Computed values

N₂H₄* dissociation to NH₂NH* + H* on (CH₃)₃CN/Mo(110) with 1.7 (CH₃)₃CN species/nm², supercell area of 1.75 nm² | harmonic transition-state theory on rev-vdW-DF2 (remark: this method missed its lab check on clean surfaces' barriers) | base-10 logarithm of the forward reaction rate constant in s⁻¹ at 200 °C: 8.9 | base-10 logarithm of the forward reaction rate constant in s⁻¹ at 300 °C: 9.6 | base-10 logarithm of the forward reaction rate constant in s⁻¹ at 400 °C: 10.1 | log10 of the reverse rate constant in s⁻¹ at 300 °C, per site at unit coverages: -2.9
surface reaction CHOH_ads → HCO_ads + H_ads on single-crystal Ru(101̄5) | harmonic transition-state theory on optB88-vdW//rev-vdW-DF2 (remark: the same calculation in rev-vdW-DF2 missed its lab check on barriers) | base-10 logarithm of the forward reaction rate constant in s⁻¹ at 200 °C: 7.6 | base-10 logarithm of the forward reaction rate constant in s⁻¹ at 300 °C: 8.5 | base-10 logarithm of the forward reaction rate constant in s⁻¹ at 400 °C: 9.1 | log10 of the reverse rate constant in s⁻¹ at 300 °C, per site at unit coverages: 1.0